First-principles data

| Compound | Symmetry | Functional | Remark | Mixing energy relative to LiF and LiCl in the Fm3̄m structure [meV/atom] |
|---|---|---|---|---|
| tetragonal Cl1 F1 Li2 | P4/mmm | AM05 | doubtful: it includes the strain energy of another functional's geometry | 166.8 |